First-principles data

At the r2SCAN level, Mg on Ge's site in α-quartz GeO2 in P3121 (remark: this charge state isn't settled) shows a closest magnesium–oxygen distance, charge state +4 of 2.05 angstrom, a Mg off-site displacement, q = +4 of 2.46 angstrom, a closest magnesium–oxygen distance, charge state +3 of 1.88 angstrom, a Mg off-site displacement, q = +3 of 2.17 angstrom, a closest magnesium–oxygen distance, charge state -1 of 1.88 angstrom and a Mg off-site displacement, q = -1 of 0.37 angstrom.
At the r2SCAN level, an isolated 0.47 nm thick (110) slab of Nb in #229 (thickness of 2 atomic planes) shows a density of states at the Fermi level of 1.41 states/(eV atom).
At the r2SCAN level, Al0.67Sc0.33N:Be (rock salt, 6.25 cation% Be, 2.08% of N sites vacant for charge compensation) (relaxed lattice parameters and positions (zero stress), one Al29Sc16Be3N47 SQS, no configurational averaging) (remark: the same calculation in HSE06 missed its lab check) shows a computed band gap E_g (counting any defect levels) of 1.79 eV.
At the rev-vdW-DF2//r²SCAN+rVV10 level, HfCl4 adsorbed on a full inhibitor layer of acetic acid (bound by AcOH → C2H3O2* + ½ H2; 7.6 per nm²) on clean ruthenium (0001) surface (1.57 nm² supercell) (remark: not checked against measurements) shows an energy change on adsorption of the intact molecule (negative if bound) of -0.31 eV.